ZrAl<sub>2</sub> in P6<sub>2</sub>22, hexagonal / HSE06 / lowest zone-center optical phonon frequency (negative if imaginary) -53.31 cm-1
MnIr<sub>2</sub>Al<sub>3</sub> in P4/mmm, tetragonal, under biaxial strain of -1.2% in the (110) plane / MACE-MPA-0 (machine-learned potential) / strain energy per atom 4.416 meV per atom / half-trace of the in-plane stress tensor (compression negative) -4.660 GPa
Cu<sub>3</sub>Co<sub>4</sub>Ni<sub>5</sub> in Pmm2, orthorhombic / r2SCAN / net magnetic moment μ 0.90 Bohr magnetons per atom
Li<sub>2</sub>ThN<sub>2</sub> in P-3m1, trigonal / HSE06 / bulk elastic modulus 124 GPa
Y<sub>2</sub>AuCu in Fm-3m, cubic / SCAN+rVV10 / density of states N(E) averaged over approximately E<sub>F</sub> ± 0.2 eV 0.511 states/eV per atom / Fermi velocity averaged over the Fermi surface 5.110 10⁵ m/s
RhCo<sub>7</sub> in P-6m2, hexagonal, under biaxial strain of +1.2% in the (11-20) plane / PBEsol / theoretical bandgap energy 0.00 eV
EuCo4As3 in P4/mmm / PBEsol / lowest zone-center optical phonon frequency (negative if imaginary) 93.82 cm-1
TaNb in Pmm2 / HSE06 / theoretical bandgap energy 0.00 eV
TiAu<sub>4</sub> in I4/m, tetragonal, under biaxial strain of -2% in the (001) plane / r2SCAN / lattice parameter a 6.403 Å / unit-cell edge length c 4.101 Å / mass density 16.51 g/cm3 / mean distance to the closest neighbouring atom 2.819 Å / shortest Au nearest-neighbour distance 2.813 Å / distance from gold to the furthest atom in its first coordination sphere 2.962 Å [observed: unstrained TiAu4 (D1a, I4/m): a = 6.46, c = 3.975 Å]
La<sub>2</sub>CoSiGe in Cm, monoclinic / PBEsol / density of states N(E) averaged over approximately E<sub>F</sub> ± 0.2 eV 0.828 states/eV per atom
ordered Al<sub>0.5</sub>Ga<sub>0.5</sub>Se in Cm, monoclinic / rVV10 / lowest zone-center optical phonon frequency (negative if imaginary) 57.68 cm-1
C2HCl5 in Pnma, +2.4% uniaxial strain along [001], other dimensions held / HSE06+D3(BJ) / theoretical direct band gap 6.110 eV